r²SCAN predicts that CaPd2Si2 (I4/mmm) has a heat of formation of -0.81 eV per atom.
r²SCAN gives monoclinic Nb1 O15 P5 (C2) a net spin moment of 0.00 μB per atom.
r2SCAN+rVV10 gives orthorhombic Cl3 I2 Nb1 (C222$_1$) a V/N of 30.4 A^3/atom.
r2SCAN+rVV10 predicts that rhombohedral Cl6 Cu2 Zr1 (R$\bar{3}$) has a V/N of 22.6 A^3/atom.
HSE predicts that monoclinic indium(III) selenide (P2$_1$/m) has a theoretical energy band gap of 1.49 eV. When In2Se3 (α) is measured, the band gap is 1.35 eV.
r2SCAN+rVV10 gives ZrBr (R-3m) a heat of formation of -1.18 eV per atom.
r2SCAN, of the electrons alone gives tetragonal Br3 I5 Rb2 Tl2 (P4mm) a n of 2.107.
r²SCAN predicts that cubic In1 N1 Y3 (Pm$\bar{3}$m) has a net spin moment of 0.00 μB per atom.
r²SCAN predicts that hexagonal copper(I) phosphide (P6$_3$/mmc) has a D$_{calc}$ of 7.38 g/cm³, a decomposition energy ΔE$_d$ (compound minus competing phases) of 83 meV per atom, a crystal binding energy relative to isolated atoms of 3.78 eV per atom and a total density of states (TDOS) at E$_F$ of 0.07 per eV per atom. Experiment gives Cu3P (P63cm) a density of 7.15 g/cm³.
r2SCAN+rVV10 predicts that RaCuP (P63/mmc) has a V/N of 24.4 A^3/atom.
r²SCAN predicts that tetragonal Ca1 Mg1 N2 Ni2 (P$\bar{4}$m2) has a heat of formation of -0.60 eV per atom.
rev-vdW-DF2 gives trigonal Br6 Na2 Zr1 (P$\bar{3}$1m) a D$_{calc}$ of 3.70 g/cm³ and a decomposition energy ΔE$_d$ (compound minus competing phases) of -7 meV per atom.
r²SCAN gives tetragonal C2 Mo1 Th2 (I4/mmm) a net spin moment of 0.00 μB per atom.
r2SCAN+rVV10 predicts that monoclinic Li2 O11 Si5 (C2) has a theoretical energy band gap of 5.96 eV.
HSE predicts that rhombohedral Al2 Ga1 In1 Sb4 (R3m) has a theoretical smallest direct band-gap energy E$_g$,dir of 0.77 eV.
r2SCAN, from the Fermi surface gives KTiS2 (P63/mmc) an average plasma frequency of 1.50 eV.